Computed values

gaseous SiMe(NMe2)2, name: bis(dimethylamido)(methyl)silicon; binary-encounter-Bethe (BEB) theory on G0W0 levels//ωB97X-D3(BJ) (remark: not checked against measurements); total electron-impact ionization cross section at 50 eV 23.4 Å²; total electron-impact ionization cross section at 70 eV 24.4 Å²; total electron-impact ionization cross section at 100 eV 23.5 Å²; total electron-impact ionization cross section at 200 eV 18.3 Å²; total electron-impact ionization cross section at 500 eV 10.6 Å²; total electron-impact ionization cross section at 1000 eV 6.39 Å²
bare (110)-oriented Mo, band of the up-and-down vibration of H bonded to three Mo (mixed with the in-plane vibration of H bonded to three Mo; one mode per cell) at the reacting site before the step C5H5* + H* → CpH (earlier: CpH dissociates at a bond to H), 1.1 nm² supercell; rev-vdW-DF2 (remark: such values missed their lab check in r2SCAN+rVV10); harmonic wavenumber 1136 cm-1
MgO, vanadium substitutional on magnesium, neutral defect with 3 unpaired electrons; PBEsol (partly with r2SCAN force constants) + T-matrix (remark: not checked against measurements; leaves out scattering by the defect's spin or reorientation); lowest resonant phonon-scattering frequency (sharp or broad, from the scattering phase shifts) 13 THz
OCH3-functionalized α-cristobalite SiO2(101) at 4.9 nm⁻², recoil ejection of SiO(CH3) from the surface, 31.68 eV of recoil energy imparted along the outward normal to the entire SiO(CH3) moiety, attached via 3 Si–O bonds with its Si lying 3.33 Å beneath the topmost atom, 1.63 nm² simulation cell, 0 K, single run; r2SCAN molecular dynamics; force pulling the SiO(CH3) back (at 5.3 fs) 9.91 eV/Å; force pulling the SiO(CH3) back (at 10.56 fs) 12.26 eV/Å; force pulling the SiO(CH3) back (at 16.57 fs) 8.90 eV/Å; force pulling the SiO(CH3) back (at 24.12 fs) 4.70 eV/Å; force pulling the SiO(CH3) back (at 31.28 fs) 2.80 eV/Å; force pulling the SiO(CH3) back (at 40.07 fs) 2.90 eV/Å
N on O's site in amorphous In-Zn oxide (In:Zn = 5:1), at an O site originally bonded to In at 2.05 Å, In at 2.09 Å, In at 2.09 Å; DFT-HSE06 (remark: a learned potential made the glass; not checked against measurements, and a related check on crystals missed; one site in one model; may include the glass's own relaxation; includes a lasting rearrangement of the glass); transition level above valence band (+1/-1) 1.42 eV
amorphous In-Ga oxide (In:Ga = 1:2), Ga atom (bonded to 4 O; 2.65 Å from the defect) at interstitial H (charge -1; as a hydroxyl; nearest metals Ga at 2.3 Å, Ga at 2.5 Å, Ga at 2.5 Å, Ga at 2.6 Å and In at 3.0 Å); HSE06 on r2SCAN geometries (remark: such values missed their lab check; a learned potential made the glass; metals trap two of the electrons, and in HSE06 such forms are almost never as stable as charge +1; includes a lasting rearrangement of the glass; the sign means little, as η is near 1); quadrupole coupling C_Q of ⁷¹Ga -25.7 MHz
polar Pca2₁ phase of HfO2 with 3.12 cat.% La and 3.12 cat.% V, σ = 0, Hf30LaVO64 SQS (one configuration), monodomain, direction 1 = longest axis, direction 3 = +P defined from the fluorite structure; DFT-PBEsol (remark: not checked against measurements); elastic constant C11 299 GPa; elastic constant C22 368 GPa; elastic constant C33 361 GPa; elastic constant C23 122 GPa; elastic constant C13 91 GPa; elastic constant C12 116 GPa
ZnO, defect pair of a nitrogen substitutional on oxygen and a silver substitutional on zinc, q = 0, point group C1; DFT-r2SCAN; mean distance from N to 3 Zn neighbours (for the defect's N, 72-site cell, one k-point) 1.954 Å; net spin moment 2 μB
Ta4N5 (space group I4/m, tetragonal), C_i diffusion, the diffusing carbon pushes a host nitrogen atom off its site and takes its place along the way; r2SCAN+rVV10 on rescaled r2SCAN geometries (remark: not checked against measurements); migration barrier for diffusion in three dimensions (without zero-point energy) 4.20 eV; migration barrier for diffusion in three dimensions (with zero-point energy from r2SCAN) 4.16 eV
ZrN (space group Fm-3m, cubic), Br at a vacancy trap on the N sublattice, 6 Zr and 12 N around the bromine atom; PBEsol on rescaled r2SCAN geometries (remark: not checked against measurements; the small cell strains the interstitial, raising its energy); binding energy of interstitial Br to the vacancy (positive if they attract, without zero-point energy) 6.14 eV; binding energy of interstitial Br to the vacancy (positive if they attract, with zero-point energy from r2SCAN) 6.14 eV
wurtzite BeO, iridium substitutional on beryllium; r2SCAN with HSE06 band edges (remark: spin-orbit coupling matters here, and is left out; less sure for a partly filled d or f shell; the host's gap may be too narrow); transition level above valence band (+1/0) 4.05 eV; transition level below conduction band (+1/0) 5.51 eV; transition level above valence band (0/-1) 5.65 eV; transition level below conduction band (0/-1) 3.92 eV; transition level above valence band (-1/-2) 6.65 eV; transition level below conduction band (-1/-2) 2.91 eV
hydroxylated α-Al2O3(0001) with a bridging OH density of 15.3 nm⁻², band of the bend of OH bonded to two Al (the highest in wavenumber of 4 such; one mode per cell) at the reacting site before the step Ru(chd)(CO)3 → Ru(chd)(CO)2* + CO (chd = 1,3-cyclohexadiene), 1.4 nm² supercell; DFT-PBEsol (remark: not checked against measurements; rough, from few k-points); infrared intensity (per cell, summed over both in-plane directions) 84 km/mol
CH3 on Ir(111) in the presence of preadsorbed acac (3.1 ligands/nm²), 1.61 nm² cell, acac: acetylacetonate; r2SCAN+rVV10//rev-vdW-DF2 (remark: the same calculation in rev-vdW-DF2 missed its lab check on clean surfaces; the layer rearranges into a higher form than its reference, and a lower one may exist; the layer has a lower arrangement that the search missed; the search may have missed a lower arrangement of the layer); adsorption energy (negative if bound) -1.65 eV
AlV2C (space group P6_3/mmc, hexagonal), N_i diffusion; DFT-r2SCAN (remark: not checked against measurements); migration barrier for diffusion in three dimensions (without zero-point energy) 3.90 eV; migration barrier for diffusion in three dimensions (with zero-point energy) 3.90 eV
amorphous In-Ga-Zn-O (In:Ga:Zn = 1:2:1), Ga atom (bonded to 4 O; 3.11 Å from the defect) (the higher in coupling of 2 such) at interstitial H (charge -1; as H on metal; nearest metals In at 1.7 Å, Ga at 2.5 Å, Ga at 3.1 Å, Ga at 3.1 Å and In at 3.2 Å); HSE06 on r2SCAN geometries (remark: such values missed their lab check; a learned potential made the glass; usually not the lowest form at this charge); quadrupole coupling C_Q of ⁷¹Ga 18.9 MHz
rutile SnO2, defect pair of a zinc substitutional on tin and a tantalum substitutional on tin, charge +1, spin 1, about C1 symmetry, nucleus: Zn with 4 O at 1.94 to 2.22 Å, part of the defect, 2.31 Å from the atom with the most spin; DFT-HSE06; quadrupole coupling eQVzz/h of ⁶⁷Zn 22.7 MHz; field-gradient asymmetry η 0.37; net spin on the atom (in its Voronoi cell) -0.004 electrons; net s spin on the atom (in its PAW sphere) -0.003 electrons; net p spin on the atom (in its PAW sphere) -0.005 electrons; net d spin on the atom (in its PAW sphere) 0.006 electrons
thermal ALD of MoSi2 on Mo/Si-terminated tetragonal MoSi2(110) from MoO2Br2, then SiH4, then H2, doses: 10 Pa for 2 s then 100 Pa for 10 s then 100 Pa for 10 s, with 5 s purges; a mean-field microkinetic model on r2SCAN+rVV10//rev-vdW-DF2 (worse than guessing on published processes) (remark: this model missed its lab check; some by-products' volatility is assumed; no growth of MoSi2, with solid SiO2 favoured; that may be false, as this functional puts deposition too far uphill); net Mo growth per cycle (100 °C) 0.00 atoms/nm²; net Si growth per cycle (100 °C) 0.00 atoms/nm²
wurtzite AlN (space group P63mc), Y on Al's site next to a vacancy of Al, charge -1, spin 1, about Cs symmetry, nucleus: N with 3 Al at 1.86 to 1.88 Å, with the most spin, mean of 2 alike; r2SCAN on HSE06 geometries (remark: in a test radical the isotropic part was over 25% off the all-electron value); isotropic ¹⁴N hyperfine coupling a 25.1 MHz; axial ¹⁴N hyperfine coupling b (A∥ = a + 2b) 16.9 MHz
4H-SiC (space group P6_3mc, hexagonal), defect pair of a magnesium substitutional on silicon and a boron substitutional on silicon, 4H polytype, charge -2, spin 1/2, on the quasi-cubic site of Si and the quasi-cubic site of Si, about C1 symmetry, nucleus: Mg with 4 C at 2.07 to 2.20 Å, part of the defect, 2.2 Å from the atom with the most spin; PBEsol on HSE06 geometries (remark: the isotropic part lacks core polarization); isotropic ²⁵Mg hyperfine coupling a 0.04 MHz; axial ²⁵Mg hyperfine coupling b (A∥ = a + 2b) -3.02 MHz
TaB2 (space group P6/mmm, hexagonal), vacancy-mediated sodium diffusion, substitutional on the Ta site, paired with V_Ta; PBEsol on r2SCAN geometries (remark: the same calculation in r2SCAN missed its lab check; a structure wasn't relaxed in its final electronic state); activation energy of diffusion at a fixed vacancy concentration 6.90 eV
GaN, defect pair of an oxygen substitutional on nitrogen and a lithium substitutional on gallium, charge 0, spin 1/2, about Cs symmetry, nucleus: Ga with 4 N at 1.93 to 1.95 Å, 1.94 Å from the atom with the most spin; DFT-HSE06 (remark: the isotropic part lacks core polarization); principal ⁶⁹Ga hyperfine value (smallest in size) -97.1 MHz; principal ⁶⁹Ga hyperfine value (middle in size) -98.9 MHz; principal ⁶⁹Ga hyperfine value (largest in size) -101 MHz
interphase-boundary diffusion of H along coincidence-matched Rh(111)/O-terminated α-quartz SiO2(0001), near-coincidence 13:4 cell, rotated through 13.9°, SiO2 layer under -1.5% and -1.5% in-plane strain; DFT-PBEsol (remark: the same calculation in r2SCAN missed its lab check; an idealized interface; some host atoms leave their sites in the lowest form; a lower state lies just beyond the searched zone); energy of the interstitial H above the most stable state of H there 0.00 eV
As dangling bond backed by one As atom, one Ga atom and one In atom near the Al2O3 interface with the As-terminated (001) face of In0.5Ga0.5As, 1.3 Å into the In0.5Ga0.5As from interface 1, the upper As-terminated (001) face of In0.5Ga0.5As against Al2O3, total charge 0, reaction: As-H + NH3 → As-NH2 + H2; r2SCAN+rVV10 + transition-state theory with a kT/h prefactor (remark: one path at one site in one model; may include a change elsewhere in the stack; not checked against measurements); log10 of the zero-point-corrected forward rate per second (at 125 °C) -12.4; log10 of the zero-point-corrected forward rate per second (at 400 °C) -1.8; log10 of the zero-point-corrected reverse rate per second (at 125 °C) -0.7; log10 of the zero-point-corrected reverse rate per second (at 400 °C) 5.1
rutile MgF2 (space group P4_2/mnm, tetragonal), bismuth substitutional on magnesium; DFT-r2SCAN; local moment on the Bi atom (charge +2, in its PAW sphere) 0.19 μB; local moment on the Bi atom (charge 0, in its PAW sphere) 0.57 μB; local moment on the Bi atom (charge -2, in its PAW sphere) 0.57 μB
the reaction AlCl* → Al* + Cl* on Al/Rh-terminated RhAl(110) precovered with 8.9 O per nm², 1.01 nm² cell; r2SCAN+rVV10//rev-vdW-DF2 (remark: the same calculation in rev-vdW-DF2 missed its lab check on clean surfaces' barriers; the surface itself rearranges; the layer rearranges into a higher form than its reference, and a lower one may exist; the saddle has no imaginary mode on a rigid slab; may include a further rebuilding of the surface); activation barrier from the adsorbed reactant 1.41 eV
gas-phase dissociation Ti(OMe)4(OMe2) → Ti(OMe)4 + Me2O; ωB97M-V//ωB97X-D3(BJ) (remark: not checked against measurements); bond dissociation energy at 0 K 0.38 eV
individual Zr atom on the (110) surface of Rh; RPBE (remark: the same calculation in r2SCAN+rVV10 missed its lab check on barriers; the adatom is metastable, as it's lower once it enters or rearranges the surface); hopping diffusion barrier in the easiest direction 0.192 eV; hopping diffusion barrier in the second easiest direction 1.369 eV; barrier for exchange with a surface atom 0.347 eV
amorphous In-Ga-Zn-O (In:Ga:Zn = 2:1:3), Ga atom (bonded to 4 O at 1.84 to 1.91 Å), sample 6, generated by quenching, no defect introduced; LAK on r2SCAN geometries (remark: such values missed their lab check; a learned potential made the glass); quadrupole coupling C_Q of ⁷¹Ga -21.3 MHz
amorphous In-Ga-Zn-O (In:Ga:Zn = 2:3:1), Ga atom (with a share of the trapped electrons; neighbours O at 1.89, 1.91 and 2.04 Å; nearest metal Zn at 2.62 Å; 1.51 Å from the defect) at an O vacancy (charge 0; the missing O was bonded to 2 Ga and 1 Zn; nearest metals Ga at 1.5 Å, Zn at 1.8 Å, In at 2.5 Å, Ga at 3.0 Å and Zn at 3.2 Å); DFT-r2SCAN (remark: such values missed their lab check; a learned potential made the glass; the sign means little, as η is near 1); quadrupole coupling C_Q of ⁷¹Ga -24.6 MHz; field-gradient asymmetry η 0.94
TaO(OH)2-OTaO(OH)2 cluster model of Ta2O5 at the second transition state of Ta–O cleavage by F⁻(aq), 6 further explicit waters, etchant at 1 mol/L, a path on which the metal first binds the new group; at this point: H transfer; ωB97M-V/SMD//B3LYP-D4; Ta-O Wiberg bond order (bond to the leaving group) 0.61; intrinsic atomic orbital charge on the central Ta 2.02 e; intrinsic atomic orbital charge on the leaving O -0.86 e
an adlayer of AlCl on Al-terminated Ni2Al3(10-11), 1.21 nm² cell; RPBE//rev-vdW-DF2 (remark: not checked against measurements; at best metastable in rev-vdW-DF2); mean adsorption energy per adsorbate (negative if bound) (10.8 per nm²) -1.25 eV
CdSe (space group F-43m, cubic), (110) face, 19.5 Å thick slab, relaxed (1×1) surface cell, cleaved between planes 2.17 Å apart, both surfaces terminated by Cd and Se, topmost Se atom; DFT-r2SCAN; outward displacement from the bulk site 0.18 Å; lateral displacement from the bulk site 0.14 Å; Bader charge -0.72 e; shortest Se-Cd distance 2.583 Å